Simulation summary

HfTi2Ga4 in Immm, No. 71 | MACE-MPA-0 (machine-learned potential) (remark: without LO-TO splitting) | highest optical phonon frequency at Γ: 260 cm^-1
V6SnPb in Pm-3, No. 200 | HISS (remark: without LO-TO splitting) | highest optical phonon frequency at Γ: 290 cm^-1
Co8Pt in I4/mmm, No. 139 | MACE-MPA-0 (machine-learned potential) (remark: without LO-TO splitting) | highest optical phonon frequency at Γ: 240 cm^-1
Zr2Ti2Hg in Cmmm, No. 65 | PET-OMat-S (machine-learned potential) (remark: without LO-TO splitting) | highest optical phonon frequency at Γ: 218 cm^-1
Sc3InO in Pm-3m, No. 221 | DFT-PBEsol (remark: without LO-TO splitting) | highest optical phonon frequency at Γ: 471 cm^-1
Mg5STe4 in Imm2, No. 44 | DFT-PBEsol (remark: without LO-TO splitting) | highest optical phonon frequency at Γ: 329 cm^-1
NbMoN2 in P-6m2, No. 187 | PET-OMat-S (machine-learned potential) (remark: without LO-TO splitting) | highest optical phonon frequency at Γ: 609 cm^-1
HfZr2TiTe8 in P2/m, No. 10 | rVV10 (remark: without LO-TO splitting) | highest optical phonon frequency at Γ: 222 cm^-1
Sr2WTiO6 in C2/m, No. 12 | SevenNet-l3i5 (machine-learned potential) (remark: without LO-TO splitting) | highest optical phonon frequency at Γ: 695 cm^-1
TiCoPtAl in I-4m2, No. 119 | DFT-PBEsol (remark: without LO-TO splitting) | highest optical phonon frequency at Γ: 363 cm^-1
Hf7P3 in P63mc, No. 186 | PET-OMat-S (machine-learned potential) (remark: without LO-TO splitting) | highest optical phonon frequency at Γ: 370 cm^-1
Sn2NbS6, sheet | DFT-r2SCAN (remark: without LO-TO splitting) | highest optical phonon frequency at Γ: 340 cm^-1
TiCo in Pm-3m, No. 221 | DFT-PBEsol (remark: not the ground state; without LO-TO splitting) | highest optical phonon frequency at Γ: 235 cm^-1
BaNiGe2 in Cmcm | DFT-PBEsol (remark: without LO-TO splitting) | highest optical phonon frequency at Γ: 228 cm^-1
YBO2Se in Cmc21, No. 36 | MACE-MPA-0+D3(BJ) (machine-learned potential) (remark: without LO-TO splitting) | highest optical phonon frequency at Γ: 1454 cm^-1
SrCo2O3 in Cmmm, No. 65 | PET-OMat-S (machine-learned potential) (remark: without LO-TO splitting) | highest optical phonon frequency at Γ: 608 cm^-1